Compound	System	Theory	Remark	Result
(110) face of GaP, otherwise bare	reaction Al(CH3)2* → AlCH3* + CH3* (decomposition of an adsorbed fragment; the group's CH3 moves to a surface Ga atom that is bonded to its site, and its Al atom bonds to a surface P atom that is two bonds from its site) at two bonded surface atoms (Ga-CH3 and P-Al(CH3)2), 1.25 nm² cell	rev-vdW-DF2//r2SCAN+rVV10	not checked against measurements; the initial surface has a lower form; the surface rearranged as it relaxed	reaction energy 0.06 eV
(100) crystal plane of beta-phase ZrF4, as a surface	ligand transfer F* + Al(CH3)3 → CH3* + AlF(CH3)2, which hands CH3 to a top Zr atom (originally bonded to 6 F; already with 1 CH3 in place of as many F), 1.54 nm² cell	HSE06-D3(BJ)//r2SCAN+rVV10	not checked against measurements; the product has a lower form	reaction energy (from the most strongly bound state found to the separated products) 2.05 eV